Calculated properties

crystal  symmetry  system  functional  remark  result
a single Al adatom on bare WC(0001), ending in W  -  -  rev-vdW-DF2  the same calculation in r2SCAN+rVV10 missed its lab check on barriers  hopping diffusion barrier in the easiest direction 0.147 eV
hydroxyl-terminated monoclinic HfO2 (-111) (terminal OH: 2.3 nm⁻², bridging OH: 2.3 nm⁻², H2O: 2.3 nm⁻²)  -  surface Hf atom (bonded to 6 O, and to O of the adsorbate; 2.0 Å below the adsorbate-free surface's top heavy atom) beside intact adsorbed acetylacetone (enol), adsorbate coverage of 0.76 per nm²  PBEsol ΔSCF on r²SCAN+rVV10 geometries  its lab check passed, but had no case like this; its calibration, in a metal, may not carry over; at best metastable, as a reacted form is lower; less sure for a transition metal in a compound  core-level Hf 4f7/2 binding energy (from the vacuum level of the adsorbate-free surface, calibrated to one measured line) 20.76 eV
gaseous ScCl2(SMe2)  -  name: dichloro(dimethyl sulfide)scandium  ωB97M-V//ωB97X-D3(BJ)  not checked against measurements  adiabatic electron affinity (the anion is in loosely held pieces) 0.60 eV
hafnon (HfSiO4)  -  silicon-on-hafnium antisite complexed with a titanium-on-hafnium substitution, charge +1, spin 1/2, about C1 symmetry, nucleus: O with 1 Si at 1.68 Å and 1 Hf at 2.16 Å, with the most spin  HSE06  -  isotropic ¹⁷O hyperfine coupling a -51.6 MHz; axial ¹⁷O hyperfine coupling b (A∥ = a + 2b) -120 MHz; quadrupole coupling eQVzz/h of ¹⁷O -12.8 MHz; field-gradient asymmetry η 0.67; net spin on the atom (in its Voronoi cell) 0.769 electrons; net s spin on the atom (in its PAW sphere) 0.012 electrons
bimolecular gas-phase exchange SiBr2(CH3)2 + Al(CH3)3 → SiBr(CH3)3 + Al(CH3)2Br  -  -  transition-state theory with Eckart tunneling on ωB97M-V//ωB97X-D3(BJ)  not checked against measurements  log10 of the reaction probability per collision (100 °C, high-pressure limit) -19.0; log10 of the reaction probability per collision (200 °C, high-pressure limit) -16.3; log10 of the reaction probability per collision (300 °C, high-pressure limit) -14.6; log10 of the reaction probability per collision (400 °C, high-pressure limit) -13.3
cuprite Cu2O  -  chlorine-on-oxygen substitution, μ_tot(q = +1) = 0 μB, μ_tot(q = 0) = 1 μB  HSE06  it has rearranged away from the named sites; one charge is never the lowest (negative U); one vibration describes it poorly; such values missed their lab check  Huang Rhys factor (charge +1, from the geometry of charge 0) 61; effective phonon energy (charge +1, along the +1/0 configuration coordinate) 15 meV; effective phonon energy (charge 0, along the +1/0 configuration coordinate) 17 meV; emission width at 0 K (hole capture at charge 0) 0.15 eV
α-Al2O3  -  lithium-on-aluminum substitution, μ_tot(q = +2) = 2 μB, μ_tot(q = +1) = 1 μB  r²SCAN + one-dimensional multiphonon theory with HSE06 coupling  the spin is unsure; one charge would lose its carrier to a band; from an extrapolated curve; such values missed their lab check badly, and real capture can be far faster  direct multiphonon capture cross-section at 300 K (hole capture at charge +1) 1e-23 cm²
amorphous indium-zinc oxide (5:1 In:Zn)  -  O atom (bonded to 2 In and 1 Zn at 1.84 to 2.07 Å), pristine, quenched model 4  LAK on r²SCAN geometries  such values missed their lab check; a learned potential made the glass  quadrupole coupling C_Q of ¹⁷O 3.63 MHz
amorphous phase of In-Ga-Zn-O with 1:2:1 cation stoichiometry  -  O atom (bonded to 1 In and 2 Ga; 2.78 Å from the defect) at interstitial H (charge +1; as a hydroxyl; nearest metals Ga at 2.3 Å, Ga at 2.6 Å, In at 2.7 Å, Ga at 2.8 Å and In at 3.0 Å)  HSE06 on r²SCAN geometries  such values missed their lab check; a learned potential made the glass  quadrupole coupling C_Q of ¹⁷O 4.48 MHz
the reaction AlH(CH3)2Cl* → AlH(CH3)2* + Cl* on Al/Cu-terminated θ-CuAl2(101)  -  -  harmonic transition-state theory on RPBE//rev-vdW-DF2  a bond is so stretched that an adsorbate may be little more than its pieces  log10 of the forward rate constant in s⁻¹ (200 °C) 9.6; log10 of the forward rate constant in s⁻¹ (300 °C) 10.2; log10 of the forward rate constant in s⁻¹ (400 °C) 10.5
gas-phase dissociation MgPhCl⁻ → MgPh⁻ + Cl  -  -  ωB97M-V//ωB97X-D3(BJ)  not checked against measurements  dissociation energy at 0 K 4.41 eV
fluorinated rutile SnO2(110) with terminal and bridging F coverages of 4.7 and 4.7 nm⁻²  -  O atom (in Cl2MoO2; bonded to Mo) of reacted MoO2Cl2 (turned into Cl2FMoO2 (with F from the slab, on F and Sn)), adsorbate coverage of 0.78 per nm²  PBEsol ΔSCF on r²SCAN+rVV10 geometries  not checked against measurements; other products may be lower  core-level O 1s binding-energy shift (relative to O bonded to Mo in gaseous MoO2Cl2) -0.58 eV
cubic Y2O3  -  zirconium-on-yttrium substitution complexed with interstitial oxygen, most favourable atomic arrangement for each defect charge  DD-r²SCAN  the supercell may bias an open shell's anisotropy; unreliable, as a carrier is only weakly bound; not checked against measurements  lowest principal value of the elastic dipole (positive if it expands the crystal) (charge -2, Fermi level at the valence band top) 1.3 eV; middle principal value of the elastic dipole (positive if it expands the crystal) (charge -2, Fermi level at the valence band top) 3.9 eV; highest principal value of the elastic dipole (positive if it expands the crystal) (charge -2, Fermi level at the valence band top) 7.4 eV
W substituting for Ru at the coincidence interface of RuAl(110) with Ti-terminated TiN(111)  -  one solute atom per 1.64 nm², matched at 13:21 surface cells, rotated by 11.3°, TiN strained by 1.7% and -1.2%  PBEsol  the same calculation in r2SCAN missed its lab check; an idealized interface, with no sites tried inside the TiN; the conductor would break within itself first  Rice-Wang change in the work of separation per solute atom (negative if embrittling) (solute on the RuAl fracture surface) -1.03 eV
missing Si atom close to the Al2O3/Si(001) heterointerface  -  1.8 Å into the Si from interface 2, the lower (001) face of Si against Al2O3, at a site bonded to 4 Si  HSE06  one site in one model; the carrier is trapped on other atoms nearby  net spin moment (charge state -2) 0.00 μB; shortest distance across the vacancy, Si-Si (charge state -2) 2.27 Å
Al-doped Pbcn HfO2 (12.5 cat.% Al) with compensating O vacancies on 3.12% of O sites  -  epitaxially strained to the (001) plane of the polar phase at 0% biaxial strain, in its own lowest-energy orientation, single Hf28Al4O62 SQS  r²SCAN+rVV10  not checked against measurements; a more distorted form of the stress-free polar phase is lower  energy relative to the polar Pca21 film 35.3 meV per formula unit
CO on unpassivated, bare Au(111)  -  adsorbed as the whole molecule, 0.86 per square nanometre  r²SCAN+rVV10  this method missed its lab check; the real surface's reconstruction is left out  adsorption energy (negative if bound) -0.52 eV
c-BN  -  interstitial magnesium atom, 1e20 neutral defects per cm³ at 300 K, in the relaxation time approximation  PBEsol (partly with r²SCAN force constants) + T-matrix and Boltzmann transport  the same calculation in r2SCAN missed its lab check; from a small supercell, whose images affect the defect strongly  phonon frequency (below which 50% of the heat is carried) 4.7 THz; phonon mean free path (below which 50% of the heat is carried) 630 nm
a single Fe adatom at a close-packed step of Ta(110)  -  -  transition-state theory on PBEsol  the same calculation in r2SCAN+rVV10 missed its lab check on barriers  rate per path of hopping on the terrace (25 °C) 4300 s⁻¹; rate per path of hopping on the terrace (100 °C) 250000 s⁻¹; rate per path of hopping on the terrace (250 °C) 2.6e+07 s⁻¹; rate per path of hopping on the terrace (400 °C) 3.3e+08 s⁻¹
bare hexagonal La2O3(0001) surface  -  C atom (bonded to O and Mo; one of 4 alike) of intact adsorbed Mo(CO)6, adsorbate coverage of 0.83 per nm²  r²SCAN on r²SCAN+rVV10 geometries  a bond of the surface opens; a little less sure, as it converged slowly  Bader charge of C (with the core hole, counting its charge) 0.27 e; adsorbate's gain of Bader electrons with the core hole (which overstates the charge transfer) 0.16
amorphous form of GaF3  -  reaction Ga* + 3 F* + 2 H(Me2amd)(g) → Ga vacancy + GaF(Me2amd)2(g) + 2 HF(g) (Me2amd = N,N'-dimethylacetamidinate) at a top Ga atom (originally bonded to 5 F), cell area 1.39 nm²  ωB97M-V//r²SCAN+rVV10  r2SCAN+rVV10 missed its lab check on which materials etch; one site of one small amorphous model  overall reaction energy per atom removed 2.53 eV
interstitial C near the Si(001)/Si4O5N2 interface  -  0.7 Å into the Si from interface 2, bonded to 1 H + 3 Si at charge +2, bonded to 3 Si at charge -2, Fermi level at the VBM of Si, against graphite  HSE06  one site in one model; the defect moves or rebonds away from this site; not checked against measurements  formation energy (charge +2) 1.72 eV; formation energy (charge +1) 1.88 eV
hydroxylated m-ZrO2(001) slab with 7.5 bridge-bonded OH per nm² of surface  -  Ta atom (in C8H24N4Ta; bonded to 4 N, and to 2 O of the surface) of the adsorbed product of the step O-H* + Ta(NMe2)5 → O-Ta(NMe2)4* + HNMe2, adsorbate coverage of 0.93 per nm²  r²SCAN ΔSCF on r²SCAN+rVV10 geometries  its lab check passed, but had no case like this; its calibration, in a metal, may not carry over; the product may have lower forms; less sure for a transition metal in a compound  core-level Ta 4f7/2 binding energy (from the vacuum level of the adsorbate-free surface, calibrated to one measured line) 30.10 eV
HfZrO4  Pc  Mg on Hf's site next to a vacancy of O, on the O site with 2 Hf + 1 Zr neighbours at a mean 2.11 Å, net spin 0 μB at charge +2 and 1 μB at charge +1  r2SCAN  one charge is never the lowest (negative U); this method missed its lab check  transition level above valence band (+2/+1) 0.25 eV; transition level below conduction band (+2/+1) 4.21 eV